Computed values

[r²SCAN-L] Al₂LaSi₂ (P3̄m1, trigonal), (0001) biaxial strain, ε_∥ = +3%, ε_⊥ = 0: density of states within about 0.2 eV of the Fermi level = 0.385 states/eV per atom, energy relative to the unstrained cell = 16.81 meV/atom, mean in-plane stress, positive in tension = 4.345 GPa
[LDA] YScCuNi (F-43m), on the lattice of YScIrNi: density of states within about 0.2 eV of the Fermi level = 0.717 states/eV per atom, mean Fermi velocity = 4.522 10⁵ m/s, largest spin moment on one atom = 0.000 μB
[HSE06] GaAgZr (C2/m, monoclinic): density of states within about 0.2 eV of the Fermi level = 0.440 states/eV per atom
[HSE06+D3(BJ)] TiSe2 (P63mc): density of states within about 0.2 eV of the Fermi level = 0.193 states/eV per atom